Formula	Case	Method	Remark	¹⁷O quadrupolar coupling constant C_Q [MHz]
amorphous InGaZnO4 generated with a cooling rate of 3 K/ps	O atom (bonded to 1 In, 1 Ga and 1 Zn; 3.56 Å from the defect) at an O vacancy holding one H (charge -1; as H on metal; the missing O was bonded to 2 In, 1 Ga and 1 Zn; nearest metals In at 1.3 Å, In at 2.1 Å, Ga at 2.3 Å, Zn at 2.7 Å and Ga at 3.4 Å)	LAK on r2SCAN geometries	such values missed their lab check; a learned potential made the glass; metals trap two of the electrons, and in HSE06 such forms are almost never as stable as charge +1	4.76